DFT results

Crystal; System; Method; ΔZPE‡ (transition state minus adsorbed state) [eV]; Change in the transition-state energy on including ZPE, versus separated reactants [eV]; ΔE_ZPE of adsorption, prior to reaction [eV]; ΔZPE of reaction (separated reactants → separated products) [eV]
otherwise H-covered diamond(001)-2×1; reaction H(g) + CH3* → CH4(g) (abstraction by a radical) at a surface C atom, H adsorbed on a neighbouring C atom, 1.01 nm² slab cell; r2SCAN+rVV10; 0.04; 0.05; 0.01; 0.13